## tetragonal Cs2LiAlF6 (cesium lithium aluminum fluoride) [P4/mmm]
r²SCAN results
formation energy: -3.4 eV/atom

## CsCr2F6 [Imma]
r²SCAN+U results
formation energy: -3.0 eV/atom

## baddeleyite-type NbON
PBE results
formation energy: -1.7 eV/atom

## NiAs-type MgTe [P63/mmc]
HSE06 results
formation energy: -0.7 eV/atom
measured: MgTe (phase not stated): formation enthalpy = -50 kcal/mol (298 K)

## LiCaGaN2 [P21/c]
r²SCAN+rVV10 results
formation energy: -0.9 eV/atom

## rhombohedral Li3Cu2As2 (lithium copper arsenide) [R-3m]
r²SCAN results
formation energy: -0.5 eV/atom

## HgAu2TeS [P31]
r²SCAN+rVV10 results
formation energy: -0.1 eV/atom

## rhombohedral Gd2MgMnO6 (gadolinium magnesium manganese oxide) [R-3]
r²SCAN+U+rVV10 results
formation energy: -3.2 eV/atom

## orthorhombic ZrFeP (zirconium iron phosphide) [Pnma]
r²SCAN results
formation energy: -1.0 eV/atom

## orthorhombic Ca2CoFeO5 (calcium cobalt iron oxide) [Pnma]
r²SCAN+U results
formation energy: -2.3 eV/atom

## CsLaW2O8 [P4/nnc]
HSE06 results
formation energy: -2.6 eV/atom

## Ba2Mg(BO3)2 [R-3m]
r²SCAN+rVV10 results
formation energy: -3.1 eV/atom

## triclinic MoEuO4Cl [P-1]
r²SCAN results
formation energy: -2.5 eV/atom

## Na3Cr3Ti2O10 [Cm]
r²SCAN+U results
formation energy: -2.6 eV/atom

## tetragonal KCuVO4 (potassium copper vanadium oxide) [I-4]
r²SCAN results
formation energy: -2.0 eV/atom

## tetragonal Li2CaTa2O7 (lithium calcium tantalum oxide) [I4/mmm]
r²SCAN+rVV10 results
formation energy: -3.1 eV/atom

## YScGe [I4/mmm]
r²SCAN results
formation energy: -0.9 eV/atom

## rhombohedral Rh3CdPbS2 (rhodium cadmium lead sulfide) [R-3m]
r²SCAN results
formation energy: -0.5 eV/atom

## CrMn5C2 [Pmn21]
PBE results
formation energy: -0.1 eV/atom

## trigonal CsCoFeO4 (cesium cobalt iron oxide) [P31c]
r²SCAN results
formation energy: -1.5 eV/atom

## tetragonal YTi2VGe (yttrium titanium vanadium germanide) [P4/nmm]
PBE results
formation energy: -0.4 eV/atom

## cubic AlK2IO6 [Fm-3m]
PBE results
formation energy: -1.3 eV/atom

## hexagonal YPtSi (yttrium platinum silicide) [P6_3/mmc]
PBE results
formation energy: -1.2 eV/atom

## tetragonal LiFe5S8 (lithium iron sulfide) [P-42m]
r²SCAN results
formation energy: -0.6 eV/atom